First-principles data

Task: estimate the PBEsol, at 300 K with vibrations result for monoclinic Sc3Zr5Co4Si8 [#6].
Answer: PBEsol volume at 300 K including vibrational effects 15.81 Å³ per atom

Task: estimate the DFT (r2SCAN) result for tetragonal LaThAl2 [#119].
Answer: atomic volume 28.2 Å³ per atom